trigonal GaAlPS(0001) surface [P-3m1] was studied in r2SCAN+rVV10, where its ionisation energy by the slab's functional equals 4.84 eV and its electron affinity by the slab's functional equals 3.47 eV.
Within r2SCAN+rVV10, tetragonal GaAlP2(100) surface [P-4m2] is found to have an ionisation energy by the slab's functional of 5.75 eV and an electron affinity by the slab's functional of 3.90 eV.
trigonal AgCuI2(11-20) surface [P3m1] was studied in r2SCAN+rVV10, where its ionisation energy by the slab's functional equals 5.06 eV and its electron affinity by the slab's functional equals 3.78 eV.
CuPt-ordered Ga2AsP(11-20) surface was studied in r2SCAN+rVV10, where its ionisation energy by the slab's functional equals 5.24 eV and its electron affinity by the slab's functional equals 3.90 eV.
Within r2SCAN meta-GGA, trigonal scandium oxysulfide(01-11) surface [P-3m1] is found to have an ionisation energy by the slab's functional of 5.66 eV and an electron affinity by the slab's functional of 3.29 eV.
Within r2SCAN+rVV10, orthorhombic Ba2ZnP2(100) surface [Ibam] is found to have an ionisation energy by the slab's functional of 2.69 eV and an electron affinity by the slab's functional of 1.84 eV.
zinc-blende aluminum antimonide(110) surface was studied in r2SCAN+rVV10, where its ionisation energy by the slab's functional equals 5.06 eV and its electron affinity by the slab's functional equals 3.63 eV. Experimentally, it has an ionisation energy of 5.22 eV (single crystal, (110) face, 2e+17 carriers per cm³, 300 K, p-type, photoemission threshold) and an electron affinity of 3.6 eV (single crystal, (110) face, 300 K).
trigonal ScAlCO(11-20) surface [P3m1] was studied in r2SCAN+rVV10, where its ionisation energy by the slab's functional equals 4.30 eV and its electron affinity by the slab's functional equals 2.86 eV.
monoclinic K6CuBiO2(100) surface [C2/m] was studied in r2SCAN+rVV10, where its ionisation energy by the slab's functional equals 1.89 eV and its electron affinity by the slab's functional equals 0.93 eV.